Calculated properties

Cr_1 on monolayer WSe2
functional: HSE06+D3(BJ)//r2SCAN+rVV10
remark: the same calculation in r2SCAN+rVV10 missed its lab check on metal adatoms
energy change on adsorbing an isolated atom on the surface (negative if bound): -0.951 eV

silicon dangling bond back-bonded to three carbon atoms near the interface of SiO2 with the (11-20) face of 4H-SiC, 0.8 Å into the 4H-SiC from interface 1, total charge 0, reaction: Si-H + H′2 → Si-H′ + HH′
functional: r2SCAN + harmonic transition-state theory
remark: one path at one site in one model; an end point may not be fully relaxed; the path dips below its end; the products have a lower arrangement; only H's modes are counted; no tunnelling; the same calculation in HSE06 missed its lab check
hydrogen/deuterium rate ratio of the back reaction at 125 °C: 1.9
hydrogen/deuterium rate ratio of the back reaction at 400 °C: 2.0

an α-In2Se3-type monolayer of In2SSe2 (S-In-Se-In-Se from the bottom), the polar form is the one with its fourfold metal below, in a form with sixfold metals and the middle anion off-centre, on the polar form's lattice
functional: GGA-PBEsol
remark: not checked against measurements
total energy referenced to the polar state: -40.00 meV per 5-atom cell

Ga3AlP4 (space group P-43m), K_{Ga}, ordered phase of the alloy
functional: DD-RSH-CAM
E_ZPL (hole capture, initial charge -2): 1.26 eV
Franck–Condon shift for hole capture at charge -2: 0.16 eV
mean phonon energy Eph for capture of a hole by the -2 charge state: 33 meV
Huang–Rhys factor (lower bound) for hole capture in the -2 charge state: 4.9
classical nonradiative hole-trapping barrier (defect charge -2 before capture): 1.87 eV
free-to-bound emission peak (radiative hole capture, initial q = -2): 1.10 eV